Computed values

α-Ga2O3 (R-3c) with Ce at 3.12% of the Ga positions and a dopant density of 1.3 × 10²¹ /cm³, periodically doped with neutral impurities, r2SCAN cell parameters from before doping, excluding SOC / TASK on r²SCAN geometries (remark: the same calculation in HSE06 missed its lab check; dopant states pin the Fermi level, so the carrier count is an estimate) / optical effective mass along the c axis (undoped host, rigid bands, same electron concentration) 0.334 m₀ / optical effective mass for E ⊥ c (pure host, rigid bands, equal electron count) 0.322 m₀
InGaZnO4 (R3m) containing 1.4×10²¹ cm⁻³ of Ce_Zn defects (11.1% of Zn sites), non-SOC calculation, crystal with distinct Ga and Zn layers, ordered array of charge-neutral dopants, undoped lattice constants from r2SCAN / r2SCAN meta-GGA (remark: the same calculation in HSE06 missed its lab check) / optical effective mass along the c axis (undoped host, rigid bands, same electron concentration) 0.519 m₀ / optical effective mass for E ⊥ c (pure host, rigid bands, equal electron count) 0.444 m₀
InAlP2 (P-4m2) with C on 3.12% of the P sites (6.8×10²⁰ cm⁻³), ordered alloy, periodic array of neutral dopants, at the undoped r2SCAN lattice, no spin-orbit coupling / r2SCAN meta-GGA (remark: the same calculation in HSE06 missed its lab check) / rigid-band c-axis hole optical mass of the dopant-free host at the same carrier concentration 0.747 m₀ / optical (conductivity) effective mass of holes normal to the c axis (undoped host, RBA, same carrier density) 0.625 m₀
Si3Ge:Ga (P-4m2, [Ga] = 2.5×10²⁰ cm⁻³, 0.694% of Si sites), chemically ordered alloy, supercell of neutral dopants, mm2 dopant site with 2 Si and 2 Ge nearest neighbors, lattice constants from undoped r2SCAN, SOC not included / r2SCAN meta-GGA (remark: the same calculation in HSE06 missed its lab check; another form is close in energy, and other methods may prefer it) / rigid-band c-axis hole optical mass of the dopant-free host at the same carrier concentration 0.314 m₀ / optical (conductivity) effective mass of holes normal to the c axis (undoped host, RBA, same carrier density) 0.319 m₀